First-principles data

Q: What does r2SCAN meta-GGA give for the V₄AgGaC₂(112̄0) surface (space group P6̄m2) (film 5.8 angstroms in thickness)?
A: The mean nearest-neighbour (NN) spacing is 2.118 Å, the distance between the top and bottom atomic planes of the slab is 4.542 Å and the shortest interatomic distance is 1.871 Å.

Q: What does r2SCAN meta-GGA give for the (11-20) surface of Ag2Cu4Al (space group R3m) (4.1 Å film)?
A: The mean nearest-neighbour (NN) spacing is 2.495 Å, the distance between the top and bottom atomic planes of the slab is 2.977 Å and the shortest interatomic distance is 2.316 Å.

Q: What does r2SCAN meta-GGA give for the Ti₆BP₂(101̄0) surface (space group P6̄2m) (film 22.6 angstroms in thickness)?
A: The mean nearest-neighbour (NN) spacing is 2.450 Å, the distance between the top and bottom atomic planes of the slab is 21.23 Å and the shortest interatomic distance is 2.301 Å.

Q: What does HSE06 hybrid DFT give for the KTl₂Br₃(0 1 0) surface (space group Immm) (film 13.1 angstroms in thickness)?
A: The mean nearest-neighbour (NN) spacing is 3.214 Å, the distance between the top and bottom atomic planes of the slab is 10.07 Å and the shortest interatomic distance is 3.167 Å.

Q: What does r2SCAN meta-GGA give for the Sc₃NiGa₃Ge₂(101̄0) surface (space group P6̄2m) (film 11.4 angstroms in thickness)?
A: The mean nearest-neighbour (NN) spacing is 2.574 Å, the distance between the top and bottom atomic planes of the slab is 10.06 Å and the shortest interatomic distance is 2.438 Å.

Q: What does DFT (PBEsol) give for a (100) surface slab of W₂Pt₄Ni₃ (approximately 8 Å thick, indexed in the ordered unit cell, with Co on the outermost Ni sites)?
A: The mean nearest-neighbour (NN) spacing is 2.522 Å, the thickness d from the bottommost to the topmost atom is 6.624 Å and the distance from a substituent to the closest unsubstituted atom of the slab is 2.474 Å.

Q: What does r2SCAN meta-GGA give for the Ti₃MoAl₂(101̄0) surface (space group P3̄m1) (film 7.7 angstroms in thickness)?
A: The mean nearest-neighbour (NN) spacing is 2.662 Å, the distance between the top and bottom atomic planes of the slab is 6.355 Å and the shortest interatomic distance is 2.623 Å.

Task: estimate the r2SCAN meta-GGA result for the ordered Sc₀.₇₅In₀.₂₅N(0 1 0) surface (space group Pmmn) (film 11.3 angstroms in thickness).
Answer: mean nearest-neighbour (NN) spacing 2.217 Å, distance between the top and bottom atomic planes of the slab 9.204 Å and shortest interatomic distance 2.168 Å

Task: estimate the r2SCAN meta-GGA result for the Sc₅Pd₄Al(1 1 0) surface (space group P4/mmm) (film 9.3 angstroms in thickness).
Answer: mean nearest-neighbour (NN) spacing 2.741 Å, distance between the top and bottom atomic planes of the slab 7.196 Å and shortest interatomic distance 2.638 Å

Task: estimate the HSE06+D3 result for a freestanding sheet of ordered ZrS₁.₅Se₀.₅ (space group C2/m) (2L).
Answer: mean nearest-neighbour (NN) spacing 2.568 Å, thickness d from the bottommost to the topmost atom 9.549 Å and average layer spacing d_avg 6.304 Å

Task: estimate the r2SCAN meta-GGA result for the tetragonal zirconium trialuminide(1 0 0) surface (film 4.0 angstroms in thickness).
Answer: mean nearest-neighbour (NN) spacing 2.707 Å, distance between the top and bottom atomic planes of the slab 3.032 Å and shortest interatomic distance 2.573 Å

Q: What does r2SCAN meta-GGA give for the (110) surface of MgNiSi (space group Pnma) (10.1 Å film)?
A: The mean nearest-neighbour (NN) spacing is 2.377 Å, the distance between the top and bottom atomic planes of the slab is 9.711 Å and the shortest interatomic distance is 2.149 Å.